Calculated properties

r2SCAN+rVV10 predicts that one HF molecule in Si40O70 model of amorphous SiOₓ with x = 1.75 (at one cell's bottleneck, in a ring of 8 Si and 7 O atoms, centred 2.09 Å from the nearest atom of the undisturbed glass, closest contact H to O 1.57 Å, at the transition state) (remark: the glass is a bond-switching model; one of the path's saddles is unconfirmed, so the barrier may be too low) has a Bader charge of the molecule of -0.04 e, a bond length in the molecule of 0.957 Å, a largest displacement of an atom of the glass of 0.38 Å and a strain energy of the glass of 0.38 eV.
r2SCAN+rVV10 predicts that one H2 molecule in a-Y2Si2O7 (at rest in the lowest-energy site of one cell, centered 2.5 Å from the nearest atom of the pristine glass, shortest contact H–O 2.17 Å) (remark: a learned potential made the glass) has a Bader charge of the molecule of -0.01 e, a bond length in the molecule of 0.760 Å, a largest displacement of an atom of the glass of 0.05 Å and a strain energy of the glass of 0.02 eV.
r2SCAN+rVV10 predicts that one CH4 molecule in a-GeS2 (single-cell bottleneck, center-to-nearest-atom distance 2.02 Å in the pristine glass, closest approach 2.69 Å between H and S, evaluated at the transition state) (remark: a learned potential made the glass; the top is approximate, as no saddle converged) has a Bader charge of the molecule of -0.02 e, a longest bond length in the molecule of 1.091 Å, a largest displacement of an atom of the glass of 1.76 Å and a strain energy of the glass of 0.62 eV.
r2SCAN+rVV10 predicts that one triplet O2 molecule in a-Ga2O3 (most favorable site in one cell, center to nearest glass atom 0.79 Å before insertion, shortest contact after insertion 2.45 Å for O–O, no thermal motion) (remark: a learned potential made the glass; bonds of the glass change; the search can miss sites where the gas takes an electron or reacts) has a Bader charge of the molecule of -0.12 e, a share of the free molecule's spin that stays on it of 0.95, a bond length in the molecule of 1.228 Å, a largest displacement of an atom of the glass of 1.82 Å and a strain energy of the glass of 0.26 eV.
r2SCAN+rVV10 gives one NO molecule in bond-switching model of amorphous SiO2 at normal density (at rest in the lowest-energy site of one cell, centered 2.8 Å from the nearest atom of the pristine glass, shortest contact N–O 2.82 Å) (remark: the glass is a bond-switching model; the search can miss sites where the gas takes an electron or reacts) a Bader charge of the molecule of -0.01 e, a share of the free molecule's spin that stays on it of 0.99, a bond length in the molecule of 1.165 Å, a largest displacement of an atom of the glass of 0.06 Å and a strain energy of the glass of 0.01 eV.
r2SCAN+rVV10 gives one HCl molecule in a-GeSe2 (at one cell's bottleneck, in a ring of 10 Ge and 10 Se atoms, centred 2.49 Å from the nearest atom of the undisturbed glass, closest contact H to Se 2.03 Å, at the transition state) (remark: a learned potential made the glass) a Bader charge of the molecule of -0.10 e, a bond length in the molecule of 1.348 Å, a largest displacement of an atom of the glass of 0.60 Å and a strain energy of the glass of 0.40 eV.
r2SCAN+rVV10 gives one H2 molecule in a-ZrSiO4 (at rest in the lowest-energy site of one cell, centered 2.79 Å from the nearest atom of the pristine glass, shortest contact H–O 2.47 Å) (remark: a learned potential made the glass) a Bader charge of the molecule of 0.00 e, a bond length in the molecule of 0.747 Å, a largest displacement of an atom of the glass of 0.06 Å and a strain energy of the glass of 0.01 eV.
r2SCAN+rVV10 predicts that one triplet O2 molecule in amorphous Zr2Al2O7 (at one cell's lowest site, centred 1.71 Å from the nearest atom of the undisturbed glass, closest contact O to O 2.21 Å, at rest) (remark: a learned potential made the glass; the search can miss sites where the gas takes an electron or reacts; the gas is partly an ion, which semilocal DFT favours; some of the gas's spin passes to the glass) has a Bader charge of the molecule of -0.58 e, a share of the free molecule's spin that stays on it of 0.67, a bond length in the molecule of 1.312 Å, a largest displacement of an atom of the glass of 0.67 Å and a strain energy of the glass of 0.92 eV.
r2SCAN+rVV10 predicts that one triplet O2 molecule in a-GeO2 (most favorable site in one cell, center to nearest glass atom 3.22 Å before insertion, shortest contact after insertion 3.14 Å for O–O, no thermal motion) (remark: a learned potential made the glass; the search can miss sites where the gas takes an electron or reacts) has a Bader charge of the molecule of -0.01 e, a share of the free molecule's spin that stays on it of 0.99, a bond length in the molecule of 1.224 Å, a largest displacement of an atom of the glass of 0.05 Å and a strain energy of the glass of 0.00 eV.
r2SCAN+rVV10 gives one N2 molecule in a-La2Si2O7 (at rest in the lowest-energy site of one cell, centered 2.59 Å from the nearest atom of the pristine glass, shortest contact N–O 2.62 Å) (remark: a learned potential made the glass; a lower site may be missing) a Bader charge of the molecule of -0.06 e, a bond length in the molecule of 1.113 Å, a largest displacement of an atom of the glass of 0.18 Å and a strain energy of the glass of 0.11 eV.